First-principles data

With LC-ωPBE-D3(BJ)/SMD//B3LYP-D4, we obtain for the oxidative attack of H2O2 on the Si–Si bond of Si(SiH3)(OH)2–SiH3 (a cluster representing silicon) in water (multistep oxidation in 1 M etchant with 4 extra explicit solvent waters) (remark: this method missed its lab check) a Gibbs energy of the reactant complex relative to the separated reactants (25 °C) of 16.7 kJ/mol, a Gibbs energy of the intermediate relative to the separated reactants (adduct, 25 °C) of 76.5 kJ/mol, a Gibbs energy of the second transition state relative to the separated reactants (Si-O forms, Si-Si breaks, O-O breaks and H transfer, 25 °C) of 108.8 kJ/mol and a Gibbs energy of the product complex relative to the separated reactants (25 °C) of -526.2 kJ/mol.
With r2SCAN+rVV10, we obtain for SiH(NMe2)3 adsorbed on bare GaAs(110) (coverage 0.74 per nm², intact) a net Bader charge on the adsorbate of 0.06 e and a vacuum level shift on adsorption of -0.97 eV.